At the HSE06-D3(BJ)//r2SCAN+rVV10 level, an inhibitor layer of iodoethane (bound by EtI → C2H5* + I*) on a-HfO<sub>2</sub> (6.7 OH/nm²) (1.19 nm² periodic slab model) (remark: r2SCAN+rVV10 missed its lab check on layers' densities and losses; one patch of a glass that a learned potential made) shows a number of molecules per unit area at saturation (until sites run out or further molecules gain over 0.5 eV less than the first) of 1.7 molecules per nm².
According to RPBE//r2SCAN+rVV10, an inhibitor layer of pyrrole (bound by pyrrole → C4H4N* + ½ H2) on clean (110) facet of Mo (1.54 nm² periodic slab model) (remark: r2SCAN+rVV10 missed its lab check on layers' densities and losses; the full layer is unfavourable at 200 °C and 100 Pa) has a number of molecules per unit area at saturation (until sites run out or further molecules gain over 2.0 eV less than the first) of 3.9 molecules per nm².
At the ωB97M-V//r2SCAN+rVV10 level, an inhibitor layer of pyrrole (bound by pyrrole + OH* → C4H4N* + H2O) on a-SiO<sub>2</sub> (4.1 OH/nm²) (1.45 nm² periodic slab model) (remark: r2SCAN+rVV10 missed its lab check on layers' densities and losses; one patch of a glass that a learned potential made; the full layer is unfavourable at 200 °C and 100 Pa; the slab has a lower form; this layer may not form) shows a number of molecules per unit area at saturation (until sites run out or further molecules gain over 0.6 eV less than the first) of 2.8 molecules per nm².
According to rev-vdW-DF2//r2SCAN+rVV10, an inhibitor layer of trichloro(propyl)silane (bound by Si(nPr)Cl3 → SiC3H7Cl2* + Cl*) on bare Cu(111) (1.48 nm² cell) (remark: r2SCAN+rVV10 missed its lab check on layers' densities and losses) has a number of molecules per unit area at saturation (until sites run out or further molecules gain over 0.5 eV less than the first) of 2.0 molecules per nm².